MgCd₂STe₂ [No. 156], vanadium substituting for cadmium (next to 3 S and 1 Te), 1 in 8 | DFT (r2SCAN) | energy of substitution 0.66 eV
Fe₃B₂(101) slab [No. 127], 7.5 Å film | DFT (LDA) | magnetic moment 0.97 μB/atom
Cu₂InAlTe₄(100) slab [No. 82], 6.1 Å film | DFT-PBEsol | EA 3.91 eV
Ca₂Cu₂Ga(100) slab [No. 71], 8.5 Å film | DFT (r2SCAN) | work function φ 3.13 eV
Ba2MgBi2 [C2/c], Au substituting for Mg, 1 in 6 | DFT (LDA) | calculated largest spacing between adjacent energy levels near the Fermi level 0.623 eV | calculated energy gap between occupied and unoccupied states 0.000 eV
AlBNP [No. 26] | hybrid DFT (HSE06) | calculated largest spacing between adjacent energy levels near the Fermi level 1.584 eV | calculated energy gap between occupied and unoccupied states 1.584 eV
ScPt2Ge [Cmcm] | DFT-PBEsol | DOS near EF (about ±0.4 eV) 0.304 states/eV per atom | shear modulus (VRH average) 61.61 GPa | E_Hill 165.6 GPa | maximum phonon frequency at Γ (simulation cell) 285.4 cm-1 | isotropic Poisson ratio (VRH) 0.344 | isotropic aggregate VP 4.476 km/s
LiInSi₂O₆ pyroxene(001) slab, 7.6 Å film | DFT (r2SCAN) (remark: doubtful: the cell's symmetry or starting geometry may have kept it from a lower structure) | surface energy per unit area 1.56 J m-2